First-principles data

With r²SCAN, we obtain for an O atom (bonded to 2 In and 2 Ga at 1.80 to 2.30 Å) in amorphous In-Ga oxide (In:Ga = 2:1) (defect-free, quenched sample 1) (remark: such values missed their lab check; a learned potential made the glass; the sign means little, as η is near 1) a ¹⁷O QCC (C_Q) of 2.15 MHz and an electric-field-gradient (EFG) asymmetry η of 0.98.

With PBE0-D3(BJ)//ωB97X-D3(BJ), we obtain for the gas-phase ion-pair formation e⁻ + ZnCl2(NMe3) → ZnCl2⁻ + NMe3⁺ + e⁻ (remark: not checked against measurements) a thermochemical threshold at 0 K of 7.47 eV.

With rev-vdW-DF2, we obtain for CH$_{3}$CH* → CH$_{3}$C* + H* on the Si-terminated CoSi$_{2}$(111) surface a carbon-hydrogen distance in the activated complex (bond being broken) of 1.59 Å, a magnitude of the imaginary frequency at the transition state in the rigid-slab approximation of 745 cm^-1, a Q$_{ads}$^TS (Bader, net) of -0.92 e and a zero-point energy contribution to the forward activation barrier of -0.17 eV.

Calculations on a surface N atom (bonded to 3 H and Si; donating an H bond to N, donating an H bond to O, donating an H bond to S; level with the adsorbate-free surface's top heavy atom) beside reacted MeSO3H (split into CH3O3S (with no bond to the surface) and H (on N)) on (0001) face of beta-Si$_{3}$N$_{4}$ bearing 6.0 NH$_{2}$ and 6.0 NH species per square nanometre (0.67 nm⁻² coverage) with r2SCAN+rVV10 (remark: other products may be lower) yield a shortest N–H bond of 1.02 Å, a longest N–H bond length of 1.05 Å, a N–Si bond length of 1.83 Å, a hydrogen-bond distance from the donated H to the N acceptor of 1.80 Å, a hydrogen-bond distance from the donated H to the S acceptor of 2.55 Å and a hydrogen-bond distance from the donated H to the O acceptor of 1.68 Å.

Calculations on gaseous SiS2⁺ (doublet, cation of: silicon disulfide) with ωB97X-D3(BJ) yield a Si Hirshfeld charge of 0.61 e, a minimum Hirshfeld charge on a single S atom of 0.13 e, a maximum Hirshfeld partial charge among the S atoms of 0.26 e, a Hirshfeld atomic spin population of silicon of -0.06, a lowest spin population on an individual sulfur atom from Hirshfeld analysis of 0.31 and a maximum Hirshfeld spin population on a single S atom of 0.74.

Calculations on an In atom (bonded to 5 O; 3.16 Å from the defect) at an O vacancy (charge 0; the missing O was bonded to 1 In, 1 Ga and 1 Zn; nearest metals Ga at 1.5 Å, Zn at 1.6 Å, In at 2.1 Å, In at 3.2 Å and In at 3.4 Å) in amorphous In-Ga-Zn oxide (In:Ga:Zn = 4:2:3) with LAK on r2SCAN geometries (remark: such values missed their lab check, which had only other elements; a learned potential made the glass; the sign means little, as η is near 1) yield a C_Q (e²qQ/h) of ¹¹⁵In of 200 MHz.

With RPBE, we obtain for the jump of one solute Co atom into a neighboring Au vacancy in gold (Au) (Fm$\bar{3}$m) (2.92 Å hop along (0, 0.5, 0.5) in fractional coordinates) (remark: not checked against measurements) a forward hop barrier of 0.52 eV.

Calculations on *CH$_{3}$C(O)NCH + *O → *CH$_{3}$C(O)NC + *OH on Ru(0001) with RPBE//rev-vdW-DF2 (remark: not checked against measurements) yield a reaction energy with each species adsorbed separately of 0.23 eV.

Calculations on a free-standing 0.49 nm diameter [110] nanowire of RhAl (Pm-3m) (6 atoms per repeat, as Al3Rh3, 300 K, current along the wire) with PBEsol + non-self-consistent spin-orbit coupling on rescaled r2SCAN geometries (remark: not checked against measurements; gapped, so only thermal carriers conduct and the value is very unsure) yield a conductance in the ballistic limit of 0.189 G₀, a specific ballistic conductance G$_{b}$/A of 0.0782 ×10¹⁵ S/m², a per-area ballistic conductance ratio (G/A)/(G/A)_bulk of 0.185 and a conductivity ratio σ/σ$_{bulk}$ assuming equal, constant relaxation times of 0.0869.

With ωB97M-V//ωB97X-D3(BJ), we obtain for the dissociation of gas-phase C$_{6}$F$_{6}$⁺ into C$_{6}$F$_{5}$⁺ and F (parent molecule: hexafluorobenzene) (remark: not checked against measurements; a ground state's spin is unsure; spin-contaminated) a reaction energy for dissociation at 0 K of 5.26 eV.

Calculations on ruthenium diffusing by the vacancy mechanism in tungsten disilicide (WSi$_{2}$) (I4/mmm) (substitutional on the W site, paired with V_W) with r²SCAN (remark: not checked against measurements; may not be converged with the cell's size) yield a solute–vacancy binding energy (positive = attractive) of 0.19 eV.

With DD-PBE0 on HSE06 geometries, we obtain for the vacancy–boron complex (Vac$_{Ga}$–B$_{Ga}$) in gallium nitride (GaN) (charge 0, spin 3/2, about C1 symmetry, nucleus: Ga with 4 N at 1.92 to 2.00 Å, 2.0 Å from the atom with the most spin) (remark: the isotropic part lacks core polarization) a gallium-69 contact hyperfine constant of -30.2 MHz and a ⁶⁹Ga anisotropic hyperfine parameter b (A∥ = a + 2b) of 1.02 MHz.

Calculations on chlorine impurity at the CSL Σ5 (210)[001] symmetric tilt boundary in fcc copper (one segregated atom for every 0.86 nm² of boundary) with RPBE (remark: the same calculation in r2SCAN missed its lab check) yield a minimum segregation energy over all sites, relative to a substitutional site in bulk Cu (negative if bound) of -1.03 eV.

With r2SCAN ΔSCF, we obtain for an O atom (neighbours Ga at 1.82 Å (which has 4 O), In at 2.08 Å (6 O), In at 2.14 Å (6 O)) in amorphous mixed oxide of indium, gallium and zinc in the atomic proportions 3:2:1 (non-defective cell, melt-quench realization 1) (remark: not checked against measurements; a learned potential made the glass) a core-electron binding energy shift ΔCEBE of O 1s from the O mean in the defect-free film of -0.14 eV.

Calculations on tin monophosphide (SnP) (I4mm) with RPBE yield a unit-cell parameter a of 3.8905 Å and a unit-cell parameter c of 6.2054 Å. Experimentally, it has a = 3.831, c = 5.963 Å (GeP type, tetragonal, high-pressure phase quenched to ambient, powder X-ray diffraction).

Calculations on an O atom (bonded to 4 In at 2.09 to 2.45 Å) in amorphous In-Ga-Zn oxide (In:Ga:Zn = 5:1:6) (defect-free, quenched sample 3) with HSE06 on r2SCAN geometries (remark: such values missed their lab check; a learned potential made the glass) yield a ¹⁷O QCC (C_Q) of -2.66 MHz.